When face-centered tetragonal indium (strained +4.5% in shear between [001] and [100]) is calculated with PBEsol, the mean distance to the nearest neighbour is 3.228 Å.

We ran PBEsol on rock-salt barium selenide (space group Fm-3m, No. 225) ((001) in-plane biaxial strain of +2%, no out-of-plane cell relaxation) and found that its mean distance to the nearest neighbour is 3.279 Å, its shortest distance from Se to its first shell of neighbours is 3.279 Å and its longest distance from Se to its first shell of neighbours is 3.345 Å.

When Al3P2Sb (space group I-4m2, No. 119) (in the Ga3P2Sb lattice) is calculated with PBEsol, the mean distance to the nearest neighbour is 2.421 Å and the mean distance from the Al site to its 4 nearest neighbours is 2.455 Å.

When wurtzite InN (space group P63mc) (+3% biaxial strain in the (0001) plane, other dimensions held) is calculated with PBEsol, the mean distance to the nearest neighbour is 2.194 Å, the shortest distance from N to its first shell of neighbours is 2.194 Å and the longest distance from N to its first shell of neighbours is 2.201 Å.

We ran PBEsol on Pt3Cu (space group Pm-3m, No. 221) (in the Au3Cu lattice) and found that its mean distance to the nearest neighbour is 2.811 Å and its mean distance from the Pt site to its 12 nearest neighbours is 2.811 Å.

We ran PBEsol on SnSi7 (space group R3m, No. 160) (in the GeSi7 lattice) and found that its mean distance to the nearest neighbour is 2.328 Å and its mean distance from the Sn site to its 4 nearest neighbours is 2.480 Å.

We ran PBEsol on HfNi2Al (space group Fm-3m) (on the lattice of HfPd2Al) and found that its mean distance to the nearest neighbour is 2.749 Å and its mean distance from the Ni site to its 8 nearest neighbours is 2.749 Å.

We ran r²SCAN on ScInN2 (space group P4/mmm, No. 123) (strained +1.8% in shear between [001] and [110]) and found that its mean distance to the nearest neighbour is 2.290 Å, its shortest distance from In to its first shell of neighbours is 2.290 Å and its longest distance from In to its first shell of neighbours is 2.312 Å.

We ran PBEsol on Ga2AlN3 (space group P3m1, No. 156) ((0001) in-plane biaxial strain of +3%, no out-of-plane cell relaxation) and found that its mean distance to the nearest neighbour is 1.948 Å, its shortest distance from N to its first shell of neighbours is 1.907 Å and its longest distance from N to its first shell of neighbours is 1.985 Å.

We ran PBEsol on VTiC (space group R3m, No. 160) (in the ZrTiC lattice) and found that its mean distance to the nearest neighbour is 2.106 Å and its mean distance from the V site to its 3 nearest neighbours is 2.078 Å.

When MgAl2O4 spinel (space group Fd-3m) (-4.5% biaxial strain in the (001) plane, other dimensions held) is calculated with PBEsol, the mean distance to the nearest neighbour is 1.865 Å, the shortest distance from O to its first shell of neighbours is 1.864 Å and the longest distance from O to its first shell of neighbours is 1.890 Å.

We ran PBEsol on Na (space group Im-3m) (+4.5% shear strain between [110] and [001]) (remark: doubtful) and found that its mean distance to the nearest neighbour is 3.537 Å, its shortest distance from Na to its first shell of neighbours is 3.537 Å and its longest distance from Na to its first shell of neighbours is 3.690 Å.

We ran PBEsol on 2H-zinc sulfide (+2.4% uniaxial deformation along [0001], cell otherwise fixed) and found that its mean distance to the nearest neighbour is 2.332 Å, its shortest distance from Zn to its first shell of neighbours is 2.332 Å and its longest distance from Zn to its first shell of neighbours is 2.352 Å.

When Ta2VCN2 (space group P3m1, No. 156) (in the Ta2NbCN2 lattice) is calculated with PBEsol, the mean distance to the nearest neighbour is 2.204 Å and the mean distance from the V site to its 6 nearest neighbours is 2.181 Å.

We ran PBEsol on PtCuAl3 (space group P3m1) (on the lattice of NiCuAl3) and found that its mean distance to the nearest neighbour is 2.401 Å and its mean distance from the Pt site to its 11 nearest neighbours is 2.571 Å.

We ran PBEsol on ZrCO4 (space group I41/amd, No. 141) (in the ZrSiO4 lattice) and found that its mean distance to the nearest neighbour is 1.590 Å and its mean distance from the C site to its 4 nearest neighbours is 1.452 Å.